When the (114) surface plane of Mg2HgZnSe4 [I-42m] is calculated with r2SCAN+rVV10, the surface energy is 0.60 J/m2. When the (102) surface plane of HgPb3 [P4/mmm] is calculated with r²SCAN, the surface energy is 0.30 J/m2. We ran r²SCAN on the (210) surface plane of FeCoSi2 [P21] and found that its surface energy is 2.22 J/m2. When the (001) surface plane of ordered Ge0.25Si0.75 [P-4m2] is calculated with r²SCAN (remark: may be polar), the surface energy is 1.35 J/m2. We ran r2SCAN+U on the (001) surface plane of ZnMnSnO4 [P4122] and found that its surface energy is 1.14 J/m2. We ran r²SCAN on the (20-23) surface plane of hcp Sc [P63/mmc] and found that its surface energy is 1.35 J/m2. When the (114) surface of ThPb [I41/amd] is calculated with r²SCAN (remark: perhaps lowered by a distortion), the surface energy is 0.78 J/m2. When the (103) surface plane of Ti2Ta3Mo4 [I4/mmm] is calculated with DFT-LDA, the surface energy is 2.98 J/m2. We ran r²SCAN on the (0001) surface plane of Er2CI2 [P-3m1] and found that its surface energy is 0.03 J/m2. When the (311) surface plane of ZnMn2Te4 [Fd-3m] is calculated with r²SCAN, the surface energy is 0.38 J/m2. When the (101) surface plane of ThCr2Si2C [P4/mmm] is calculated with r2SCAN+rVV10, the surface energy is 2.12 J/m2. When the (001) surface of V4Al5 [C2/m] is calculated with r²SCAN, the surface energy is 1.81 J/m2. When the (001) surface plane of In2SbSe [P4/mmm] is calculated with r2SCAN+rVV10, the surface energy is 0.51 J/m2. We ran r²SCAN on the (102) surface plane of HfZrSb [Pnma] and found that its surface energy is 1.60 J/m2. We ran r2SCAN+rVV10 on the (110) surface of La3B2N4 [Immm] and found that its surface energy is 1.29 J/m2. When the (011) surface plane of CsAuTe2Se [C2/c] is calculated with r2SCAN+rVV10, the surface energy is 0.26 J/m2. We ran GGA-PBEsol on the (11-20) surface plane of Pd7B3 [P63mc] and found that its surface energy is 1.84 J/m2. When the (221) surface plane of Hf2NbAl [Cmcm] is calculated with r²SCAN, the surface energy is 2.00 J/m2. We ran r2SCAN+rVV10 on the (10-17) surface plane of PbSnTe2 [R-3m] and found that its surface energy is 0.38 J/m2. When the (101) surface plane of Ag2CdSiO4 [I-4] is calculated with r²SCAN (remark: may be polar), the surface energy is 0.80 J/m2. We ran r2SCAN+rVV10 on the (010) surface plane of Cu15Hg8ReSi8Te24S8 [P1] and found that its surface energy is 0.44 J/m2. When the (001) surface plane of TlAgCdTe3 [Cm] is calculated with r2SCAN+rVV10, the surface energy is 0.44 J/m2. We ran r²SCAN on the (20-21) surface of hexagonal Li2O2 [P63/mmc] (remark: may be polar) and found that its surface energy is 0.98 J/m2. When the (013) surface plane of Ti3Ru [Immm] is calculated with DFT-LDA, the surface energy is 2.53 J/m2.